Computed values

pre-reaction complex of the gas-phase protolysis IrCl3 + (CH3)3CNH2 → Ir((CH3)3CNH)Cl2 + HCl, S = 1 | ωB97X-D3(BJ) | Ir–Cl distance (bond broken in the reaction): 2.26 Å | Ir-Cl Mayer bond order (bond broken by the reaction): 0.93 | H–N distance (bond broken in the reaction): 1.02 Å | H-N Mayer bond order (bond broken by the reaction): 0.94 | separation of the iridium and nitrogen atoms between which the reaction forms a bond: 2.09 Å | MBO of the Ir–N bond that forms in the reaction: 0.55